Computed values

Within vdW-DF3-opt2, the (110) facet of MoTa₃Si₂ (space group Fmm2, orthorhombic) (6.5 Å film) is found to have a workfunction of 4.38 eV.
Within DFT-r2SCAN, oxygen-site hydrogen (site 1 of 3) in Bi₂SO₆ (space group C2/c, monoclinic) (8.33% H) is found to have an a-axis lattice constant of 14.58 angstrom, a unit cell dimension b of 4.276 angstrom, a unit-cell parameter c of 8.163 angstrom, an average nearest-neighbor distance at the doped site of 1.357 angstrom and a relative change in volume per atom of 3.692 %.
Within DFT-HSE06, arsenic-site carbon (3-fold site) in As₂Se₃ (space group C2/m, monoclinic) (1 in 12) is found to have a theoretical largest spacing between adjacent energy levels near the Fermi level of 0.427 eV and a theoretical energy of the lowest unoccupied state relative to the highest occupied state of 0.000 eV. Experiment gives undoped As2Se3 (amorphous) an optical gap of 1.76 eV (Tauc plot).
Within DFT-r2SCAN, the (100) facet of AlGa₂N₂P (space group Imm2, orthorhombic) (8.5 Å film) is found to have a surface energy σ of 1.06 J m⁻².
MgMnIn4Se8 (space group R3m) was studied in DFT-PBEsol, where its formation energy from the elements equals -0.56 eV/atom.
Within DFT-PBEsol, Al₂CuCo₂ (space group Fmmm, orthorhombic) is found to have a total magnetic moment per atom of 0.46 Bohr magnetons per atom.
A neutral vacancy on the antimony sublattice (site 7 of 7) in Al₅Ga₂Sb₇ (space group R3m, rhombohedral) (42-atom cell, from the pure elements) was studied in DFT-PBEsol, where its defect formation energy equals 3.29 eV.
Within DFT-HSE06, the (112̄0) facet of ordered Mg₀.₅Cd₀.₂₅Hg₀.₂₅Te (space group P3m1, trigonal) (9.2 Å film) is found to have an average nearest-neighbor distance of 2.758 angstrom, a separation of the film's two opposite outermost atomic planes of 7.398 angstrom and a minimum nearest-neighbour distance of 2.714 angstrom.
Yttrium-site zirconium in Co₃Y₂Ge (space group R3̄m, rhombohedral) (1 in 8) was studied in rev-vdW-DF2 (remark: doubtful: it includes the strain energy of another functional's geometry), where its substitution energy E_sub equals -0.15 eV.
Within DFT (LDA), germanium-site antimony (next to 3 Ge and 1 Sn) in ordered Sn₀.₆Ge₀.₄ (space group Cm, monoclinic) (1 in 12) (remark: doubtful: it includes the strain energy of another functional's geometry) is found to have a substitution energy E_sub of 0.28 eV.
Within mBEEF, IrKS₂ (space group R3̄m, rhombohedral) is found to have a direction-averaged hole mass m_h (harmonic mean) of 0.932 m₀.
Within HSE06+D3(BJ), the neutral molybdenum self-interstitial in ReMo₂NbS₈ (space group Pmm2, orthorhombic) (24-atom cell) (remark: doubtful: the cells may differ in a second way, such as a distortion that only some of them made, so their differences needn't come from the stated change) is found to have a density of states within about 0.4 eV of the Fermi energy of 0.199 states/eV per atom.
Within DFT (LDA), an ultrathin sheet of ZrTeS₄ is found to have an electron affinity of 5.17 eV.
An ultrathin sheet of VTeI (space group P2₁/m, monoclinic) (1 layer) was studied in rev-vdW-DF2, where its total magnetic moment per atom equals 0.67 Bohr magnetons per atom.
Within r2SCAN+rVV10, a neutral platinum-on-silicon antisite (site 1 of 3) in AuPt₃La₂Si₄ (space group P4̄m2, tetragonal) (30-atom cell, from the pure elements) is found to have a defect formation energy of 1.36 eV.
Within OFR2, FeSeO (space group P2₁/c, monoclinic) is found to have a theoretical E_g of 0.65 eV.
ordered Sn₀.₅Ge₀.₅In₂Te₄ (space group P2/m, monoclinic) was studied in r2SCAN+rVV10, where its average volume per atom equals 30.9 Å3/atom.
Within PET-OMat-S (machine-learned potential), palladium-site nickel in PdLa₂Ge₂ (space group C2/m, monoclinic) (1 in 6) is found to have a substitution energy E_sub of 0.77 eV.
Within r2SCAN+SOC, gold-site zinc (site 1 of 3) in Au₃PtY₄ (space group Pmm2, orthorhombic) (1 in 12) (remark: doubtful: it includes the strain energy of another functional's geometry) is found to have a substitution energy E_sub of 1.23 eV.
CuNpPO (space group P4/nmm, tetragonal) was studied in DFT-PBEsol, where its density of states within about 0.2 eV of the Fermi energy equals 1.369 states/eV per atom, its spin polarisation near the Fermi level equals 95.02 % and its maximum local spin moment equals 2.684 μB.
Within BLYP, silver-site rhodium in delafossite InAgO₂ (space group R3̄m, rhombohedral) (1 in 7) (remark: doubtful: it includes the strain energy of another functional's geometry) is found to have a substitution energy E_sub of 1.48 eV.
A slab cut parallel to the (010) plane of In₅Ge (about 8 Å thick, with Ga for the outermost In) was studied in DFT-HSE06 (remark: doubtful), where its density of states within about 0.2 eV of the Fermi energy equals 0.361 states/eV per atom.
Within TASK, the (001) surface of LaSeO3F (space group P21/m) (13.4 Å film) (remark: doubtful) is found to have a theoretical E_g of 5.14 eV.
Within DFT-PBEsol, CuPtW (space group P4/nmm, tetragonal) is found to have an average volume per atom of 14.0 Å3/atom.